According to PBEsol, PbMnWO6 (space group P312) (spins 90° spiral) has a ⟨dNN⟩ of 1.966 Å.